With HSE06, we obtain for an Al substitutional on Si complexed with a B substitutional on Si in β-trisilicon tetranitride (remark: the host may rearrange around Al_Si–B_Si(+1)) a binding energy E_b (Al_Si^× + B_Si^× + h⁺ → (Al_Si-B_Si)^•, positive if bound) of 1.03 eV.
Calculations on a B substitutional on Ga complexed with a Mg substitutional on Ga in gallium(III) arsenide with HSE06 yield a binding energy E_b (B_Ga^× + Mg_Ga′ → (B_Ga-Mg_Ga)′, positive if bound) of 0.06 eV.
Calculations on a Ca substitutional on Y complexed with a Zr substitutional on Y in cubic yttrium(III) oxide with HSE06 (remark: the host may rearrange around Ca_Y(+1)) yield a binding energy E_b (Fermi level at the host's own trapped hole's level, positive if bound) of -0.08 eV.
Calculations on a C substitutional on O complexed with a C substitutional on O in cubic indium sesquioxide with HSE06 (remark: C_O–C_O(+8) is lower with its parts further apart; C_O–C_O(+8) may not be converged; C_O(+6) may not be converged; a level of C_O–C_O may be missing) yield a binding energy E_b (Fermi level at the host's own trapped hole's level, positive if bound) of -9.14 eV.
Calculations on a Sc substitutional on Si complexed with a vacancy on the Si sublattice in 4H-carborundum with HSE06 (remark: Sc_Si–v_Si(-2) can rearrange into a lower defect; Sc_Si–v_Si can rearrange into a lower defect; v_Si can rearrange into a lower defect) yield a binding energy E_b (Sc_Si′ + V_Si′ → (Sc_Si-V_Si)′′, positive if bound) of -0.45 eV.
Calculations on an In substitutional on Ga complexed with the F interstitial in gallium(III) nitride with r2SCAN (remark: In_Ga–F_i can rearrange into a lower defect; F_i can rearrange into a lower defect) yield a binding energy E_b (In_Ga^× + F_i′ → (In_Ga-F_i)′, positive if bound) of 0.26 eV.
Calculations on Sc on Hf's site next to Y on Hf's site in HfO2 (Pca21) with HSE06 (remark: the host may rearrange around Sc_Hf–Y_Hf(+1); a lower state of Sc_Hf–Y_Hf(+1) may be missing; the host may rearrange around Sc_Hf(+1)) yield a binding energy E_b (Sc_Hf^• + Y_Hf^× → (Sc_Hf-Y_Hf)^•, positive if bound) of 0.70 eV.
With HSE06, we obtain for a B substitutional on Si complexed with a P substitutional on Si in hafnon (hafnium orthosilicate) (remark: some electrons of B_Si–P_Si(-4) may be the host's own; B_Si–P_Si(-4) may not be converged; some electrons of P_Si(-3) may be the host's own) a binding energy E_b (B_Si′ + P_Si′′′ → (B_Si-P_Si)′′′′, positive if bound) of -0.53 eV.
With PBE0, we obtain for an As substitutional on Si complexed with a C substitutional on Si in alpha-quartz silicon dioxide a binding energy E_b (As_Si^• + C_Si^× → (As_Si-C_Si)^•, positive if bound) of 0.41 eV.
Calculations on a substitutional In atom complexed with the Cu interstitial in elemental silicon with HSE06 yield a binding energy E_b (Fermi energy at the valence band edge, positive if bound) of 0.42 eV, a binding energy E_b (Fermi energy at mid-gap, positive if bound) of 0.55 eV, a binding energy E_b (Fermi energy at the conduction band edge, positive if bound) of 0.44 eV and a binding energy E_b (neutral pair from neutral constituents, positive if bound) of 1.45 eV.
With PBE0, we obtain for Ga on Zr's site next to Y on Zr's site in monoclinic ZrO2 (P21/c) (remark: the host may rearrange around Ga_Zr–Y_Zr(0); the host may rearrange around Ga_Zr(+1)) a binding energy E_b (Ga_Zr^• + Y_Zr′ → (Ga_Zr-Y_Zr)^×, positive if bound) of 1.66 eV.
With HSE06, we obtain for Cl on O's site next to Zr on Al's site in alpha-Al2O3 (R-3c) (remark: Cl_O–Zr_Al(-2) has rearranged away from the named sites; the host may rearrange around Cl_O–Zr_Al(-2); the host may rearrange around Cl_O(-1)) a binding energy E_b (Cl_O′ + Zr_Al′ → (Cl_O-Zr_Al)′′, positive if bound) of 1.28 eV.
Calculations on a C substitutional on B complexed with a Si substitutional on B in boron nitride (F-43m) with r2SCAN yield a binding energy E_b (C_B^• + Si_B^• → (C_B-Si_B)^••, positive if bound) of -0.81 eV and a binding energy E_b (C_B′ + Si_B^• → (C_B-Si_B)^×, positive if bound) of 1.93 eV.
With HSE06, we obtain for a vacancy on the Sb sublattice complexed with the H interstitial in gallium(III) antimonide (remark: v_Sb–H_i can rearrange into a lower defect; v_Sb(-1) can rearrange into a lower defect; v_Sb can rearrange into a lower defect) a binding energy E_b (V_Sb′ + H_i^• → (V_Sb-H_i)^×, positive if bound) of 1.78 eV.
With HSE06, we obtain for a substitutional Ge atom complexed with a substitutional Mg atom in cubic diamond (carbon) a binding energy E_b (Fermi energy at the valence band edge, positive if bound) of 1.92 eV, a binding energy E_b (Fermi energy at mid-gap, positive if bound) of 2.21 eV, a binding energy E_b (Fermi energy at the conduction band edge, positive if bound) of -1.63 eV and a binding energy E_b (neutral pair from neutral constituents, positive if bound) of 2.76 eV.
With PBE0, we obtain for a Ca substitutional on Ga complexed with a vacancy on the Ga sublattice in beta-gallia (C2/m) (remark: Ca_Ga–v_Ga(-3) may not be converged; Ca_Ga–v_Ga can rearrange into a lower defect; the host may rearrange around v_Ga(-2); v_Ga can rearrange into a lower defect) a binding energy E_b (Ca_Ga′ + V_Ga′′ → (Ca_Ga-V_Ga)′′′, positive if bound) of -0.18 eV.
With r2SCAN, we obtain for Ga on Hf's site next to Y on Hf's site in HfZrO4 (Pc) (an ordered alloy) a binding energy E_b (Ga_Hf^× + Y_Hf′ → (Ga_Hf-Y_Hf)′, positive if bound) of 0.18 eV and a binding energy E_b (Ga_Hf′ + Y_Hf′ → (Ga_Hf-Y_Hf)′′, positive if bound) of -0.05 eV.
Calculations on a vacancy of Se next to a vacancy of W in 2H-WSe2 (P63/mmc) with r2SCAN (remark: a lower state of v_Se–v_W(-1) may be missing) yield a binding energy E_b (V_Se^× + V_W′ → (V_Se-V_W)′, positive if bound) of 1.89 eV.
With HSE06, we obtain for a Ga substitutional on Si complexed with the F interstitial in zincblende SiGe (alloy in an ordered configuration) (remark: Ga_Si–F_i(0) can rearrange into a lower defect; Ga_Si–F_i can rearrange into a lower defect; F_i(+1) can rearrange into a lower defect; F_i can rearrange into a lower defect) a binding energy E_b (Ga_Si′ + F_i^• → (Ga_Si-F_i)^×, positive if bound) of 0.43 eV.
Calculations on a vacancy on the Si sublattice complexed with the H interstitial in sinoite (disilicon dinitride oxide) with HSE06 (remark: v_Si–H_i(-3) may not be converged; the host may rearrange around v_Si(-2); v_Si can rearrange into a lower defect) yield a binding energy E_b (V_Si′′ + H_i′ → (V_Si-H_i)′′′, positive if bound) of 4.66 eV.
With HSE06, we obtain for Se on P's site next to a vacancy of In in zinc-blende InP (F-43m) (remark: Se_P–v_In(+1) can rearrange into a lower defect; Se_P–v_In can rearrange into a lower defect; v_In(0) can rearrange into a lower defect; the host may rearrange around v_In(0); v_In can rearrange into a lower defect) a binding energy E_b (Fermi energy at the valence band edge, positive if bound) of 0.45 eV.
Calculations on an Y substitutional on Al complexed with the N self-interstitial in aluminium nitride with PBE0 yield a binding energy E_b (Y_Al^• + N_i^•• → (Y_Al-N_i)^•••, positive if bound) of 0.30 eV, a binding energy E_b (Y_Al^× + N_i^•• → (Y_Al-N_i)^••, positive if bound) of 0.19 eV, a binding energy E_b (Y_Al^× + N_i^• → (Y_Al-N_i)^•, positive if bound) of 0.06 eV, a binding energy E_b (Y_Al^× + N_i^× → (Y_Al-N_i)^×, positive if bound) of 0.46 eV, a binding energy E_b (Y_Al^× + N_i′ → (Y_Al-N_i)′, positive if bound) of 0.55 eV and a binding energy E_b (Y_Al^× + N_i′′′ → (Y_Al-N_i)′′′, positive if bound) of 0.92 eV.
With HSE06, we obtain for a Si substitutional on In complexed with a vacancy on the Ga sublattice in CuAu-I ordered InGaAs2 (alloy in an ordered configuration) (remark: Si_In–v_Ga can rearrange into a lower defect; v_Ga can rearrange into a lower defect) a binding energy E_b (Si_In^• + V_Ga′′ → (Si_In-V_Ga)′, positive if bound) of 0.65 eV and a binding energy E_b (Si_In^• + V_Ga′′′ → (Si_In-V_Ga)′′, positive if bound) of 0.84 eV.
Calculations on a vacancy of Zn next to a vacancy of Zn in wurtzite ZnO (P63mc) with HSE06 (remark: the host may rearrange around v_Zn–v_Zn(0)) yield a binding energy E_b (Fermi energy at the valence band edge, positive if bound) of 0.81 eV and a binding energy E_b (neutral pair from neutral constituents, positive if bound) of 1.48 eV.